HSE06 predicts that Ga$_{2}$MnSbO$_{8}$ (space group Cmmm, no. 65) (at 15 GPa) has a cell volume per atom of 9.6 Å³ per atom.
r²SCAN predicts that InWO$_{4}$ (space group P$\bar{3}$m1, no. 164) ((10$\bar{1}$0) biaxial strain, ε = -2%) has a cell volume per atom of 17.9 Å³ per atom.